Calculated properties

We ran an independent-particle absorption spectrum (r²SCAN+rVV10, shifted to HSE06's gap) on rhombohedral rubidium tin triiodide (space group R3c, #161) and found that its theoretical maximum solar cell efficiency for a film 100 nm thick is 22.8 %, its birefringence at 589 nm is 0.052, its refractive index at a wavelength of 589 nm is 3.03 and its computed absorption onset offset E<sub>onset</sub> − E<sub>g</sub> is 0.05 eV.
We ran an independent-particle absorption spectrum (r²SCAN+rVV10, shifted to HSE06's gap) on rhombohedral GeSbTe<sub>2</sub>Cl (space group R3m, #160) and found that its theoretical maximum solar cell efficiency for a film 100 nm thick is 29.8 %, its birefringence at 589 nm is 0.688, its refractive index at a wavelength of 589 nm is 5.85 and its computed absorption onset offset E<sub>onset</sub> − E<sub>g</sub> is 0.07 eV.
When LiBaP (space group P4/nmm) is calculated with an independent-particle absorption spectrum (r²SCAN+rVV10, shifted to HSE06's gap), the theoretical maximum solar cell efficiency for a film 100 nm thick is 16.4 %, the birefringence at 589 nm is 0.006, the refractive index at a wavelength of 589 nm is 3.12 and the computed absorption onset offset E<sub>onset</sub> − E<sub>g</sub> is 0.00 eV.